Simulation summary

charge-compensated Sr-doped tetragonal HfO2 (P42/nmc) with Sr on 6.25% of cation sites and vacancies on 3.12% of O sites, zero stress, one Hf30Sr2O62 special quasirandom structure (SQS)
functional: LDA
remark: not checked against measurements; the tetragonal cell is distorted, and is tetragonal only on average
average high-frequency dielectric constant ε∞: 5.05

Ba3Al5 [P63/mmc], crystal structure from r2SCAN
functional: LAK
average carrier speed at the Fermi level: 4.46 ×10⁵ m/s

Mo + Cs system (two neutral atoms in free space), lowest electronic state located, positive if the negative end points away from Cs
functional: scalar-relativistic r2SCAN
permanent dipole moment (PDM) at R = 1.4 Å: 0.06 D
permanent dipole moment (PDM) at R = 1.5 Å: 0.14 D
permanent dipole moment (PDM) at R = 1.6 Å: 0.34 D
permanent dipole moment (PDM) at R = 1.8 Å: 0.61 D
permanent dipole moment (PDM) at R = 2 Å: 1.64 D
permanent dipole moment (PDM) at R = 2.2 Å: 6.09 D

RhCl(CO)2 adsorbed on the Rh(111) surface precovered with 6.0 × 10^14 H atoms/cm², surface cell area 1.01 nm²
functional: r2SCAN+rVV10//rev-vdW-DF2
remark: the same calculation in rev-vdW-DF2 missed its lab check on clean surfaces; the slab's lower magnetic state isn't used
adsorption energy (negative values indicate binding): -3.90 eV
E_ads − E_ads(clean surface), positive if weaker: 0.24 eV

amorphous InGaZnO4 of low density (5.24 g/cm³), O atom (bonded to 2 In and 1 Zn at 1.97 to 2.07 Å), defect-free, quenched sample 7
functional: HSE06 on r2SCAN geometries
remark: such values missed their lab check; a learned potential made the glass
oxygen-17 quadrupolar coupling C_Q: -5.24 MHz

bare Cu(111), full inhibitor layer of phenylphosphonic acid (bound by PhPO3H2 → PC6H6O3* + ½ H2), 1.48 nm² cell, 4.7 molecules per nm²
functional: r2SCAN+rVV10
remark: some protons have moved
average oxygen–copper distance for the bonds that attach the adsorbate to the surface: 2.07 angstrom
mean net Bader charge of the largest adsorbed fragment per molecule: -0.68 e
change in the cell's dipole moment from the uninhibited surface (positive if its positive end points outward): 1.47 e Å

Mn + Ni system (two neutral atoms in free space), lowest electronic state found, head-on collision, vs. center-of-mass energy
functional: scalar-relativistic PBE0
remark: not checked against measurements
classical turning point at 1000 eV: 0.518 angstrom
classical turning point at 3000 eV: 0.3647 angstrom

N at the coincidence interface of Ir(111) with N-terminated WC-type TaN(0001), one solute atom per 1.02 nm², matched at 16:13 surface cells, rotated by 13.9°, TaN strained by 2.7% and 2.7%
functional: PBEsol
remark: not checked against measurements; an idealized interface, with no sites tried inside the TaN
lowest segregation energy, referenced to an interstitial site in bulk Ir (negative values favour segregation): -1.57 eV

gas-phase reaction GaMe(NMe2)2 → GaMe(NMe2) + NMe2
functional: a collision-limit estimate on PBE0-D3(BJ)
remark: not checked against measurements
log₁₀ of the upper-bound high-pressure-limit rate coefficient in s⁻¹ at 200 °C: -13.3
log₁₀ of the upper-bound high-pressure-limit rate coefficient in s⁻¹ at 300 °C: -7.5
log₁₀ of the upper-bound high-pressure-limit rate coefficient in s⁻¹ at 400 °C: -3.5

beta-Si3N4, vacant Si site adjacent to a vacant N site, N site in a shell of 3 Si, mean radius 1.74 Å, charge states 0 and -1 with net moments of 1 μB and 0 μB respectively, the 0 state being metastable
functional: HISS
mass-weighted structural difference ΔQ = (Σ mi ΔR_i²)^½ between charge states 0 and -1: 0.97 amu^½ Å
maximum displacement of any atom between the q = 0 and q = -1 geometries: 0.10 angstrom

bare Pt(111) slab, surface Pt atom (bonded to H and 9 Pt; level with the adsorbate-free surface's top heavy atom; one of 3 alike) beside the adsorbed product of the step Ru(dmbd)(CO)3 → C9H9O3Ru* + H* (Ru(dmbd)(CO)3 dissociates at a C-H bond of one of the diene's methyls; dmbd = 2,3-dimethylbutadiene), adsorbed at an areal density of 0.94/nm²
functional: r2SCAN ΔSCF on r2SCAN+rVV10 geometries
remark: its lab check passed, but had no case like this; the program warned about the relaxation's electronic state; the product may have lower forms
binding energy of the Pt 4f7/2 photoemission line (zero at the Fermi level, calibrated using one measured line): 70.90 eV
Pt 4f7/2 relative binding energy (substrate line set to zero): -0.16 eV
Pt 4f7/2 XPS shift due to initial-state effects, measured from the substrate's own peak: -0.39 eV
Pt 4f7/2 XPS shift due to final-state effects, measured from the substrate's own peak: 0.23 eV

SiO2(101) (α-cristobalite, single SiOH: 4.9 nm⁻²), Hf atom (in C7H11HfN; bonded to N and 5 C, and to 2 O of the surface) of the adsorbed product of the step O-Hf(C5H5)(NMe2)2* + H → O-Hf(C5H5)(NMe2)* + HNMe2 (earlier: HfCp(NMe2)3 binds at O-H and loses NMe2 as HNMe2), adsorbed at an areal density of 0.61/nm²
functional: r2SCAN ΔSCF on r2SCAN+rVV10 geometries
remark: not checked against measurements; the product may have lower forms; about the mean of a spin-split line; less sure for a transition metal in a compound
Hf 4f7/2 core-level shift relative to Hf bonded to 3 N and 5 C in gas-phase HfCp(NMe2)3: 0.28 eV
initial-state part of the Hf 4f7/2 shift (relative to Hf bonded to 3 N and 5 C in gaseous HfCp(NMe2)3): 0.69 eV
final-state (screening) part of the Hf 4f7/2 shift (relative to Hf bonded to 3 N and 5 C in gaseous HfCp(NMe2)3): -0.41 eV